{"formula": "dried a-SiO2 with strained, exposed Si sites and 1.4 free OH/nm²", "case": "reaction MoO2Cl2 → MoO2Cl2* (in which the surface's O-Si bond parts) at a full inhibitor layer of aniline (bound by aniline → C6H6N* + H*; 1.4 per nm²), 1.45 nm² cell", "xc": "HSE06-D3(BJ)//r2SCAN+rVV10", "remark": "not checked against measurements; one patch of a glass that a learned potential made; the slab has a lower form", "transition-state energy (relative to the separated reactants) [eV]": 0.02, "activation barrier (from the adsorbed state) [eV]": 0.84, "reaction energy (from the separated reactants to the adsorbed products) [eV]": -1.21}
{"formula": "amorphous Si3N4 with 4.3 NH2 and 4.3 NH per nm²", "case": "reaction N-H* + MoCl5 → N-MoCl4* + HCl at a full inhibitor layer of CF3COOH (bound by CF3COOH + NH2* → C2O2F3* + NH3; 3.4 per nm²), less one molecule per cell,, 1.16 nm² cell", "xc": "optB88-vdW//r2SCAN+rVV10", "remark": "not checked against measurements; its edge-sharing tetrahedra may be unusually reactive; one patch of a glass that a learned potential made; the slab has a lower form", "transition-state energy (relative to the separated reactants) [eV]": 0.07, "activation barrier (from the adsorbed state) [eV]": 1.28, "shift of the transition-state energy by the inhibitor (inhibited less uninhibited surface, each at its best site) [eV]": 1.09, "reaction energy (from the separated reactants to the adsorbed products) [eV]": -0.14, "reaction energy (from the separated reactants to the separated products) [eV]": -0.08}
{"formula": "bare Ru(0001)", "case": "reaction [C2H2N3]H* + HfCp(NMe2)3 → [C2H2N3]Hf(C5H5)(NMe2)2* + HNMe2 (HfCp(NMe2)3 = (cyclopentadienyl)tris(dimethylamido)hafnium) at a full inhibitor layer of 1,2,4-triazole (bound by triazole → C2H3N3*; 3.8 per nm²), less one molecule per cell,, 1.57 nm² cell", "xc": "rev-vdW-DF2//r2SCAN+rVV10", "remark": "not checked against measurements; an unconfirmed saddle", "transition-state energy (relative to the separated reactants) [eV]": -0.55, "activation barrier (from the adsorbed state) [eV]": 0.49}
{"formula": "a-Al2O3", "case": "reaction Al-O + HF → Al-F + H-O of one molecule with one Al-O bond, at one 1.85 Å bond picked for a low transition state, with the attacked Al bonded to 5 O, and the leaving O to 3 Al at angles of 92° and 145° to the bond", "xc": "r2SCAN+rVV10", "remark": "barely checked against measurements; a learned potential made the glass; probably about 0.2 eV too low, to judge by coupled cluster on molecules; the search is unsure in glasses with a metal; the attacked bond doesn't fully break", "transition-state energy (relative to the free gas and the empty glass) [eV]": -0.50, "activation barrier (from the molecule's lowest state beside the bond) [eV]": 0.06}